Simulation summary

Task: estimate the ωB97M-V/SMD//B3LYP-D4 with no outer waters result for [AsOCl(OH)]⁻(aq) (trigonal pyramidal, spin multiplicity 1).
Answer: Wiberg bond order from As to Cl 0.54, Wiberg bond order from As to oxo 1.25 and Wiberg bond order from As to hydroxide 0.74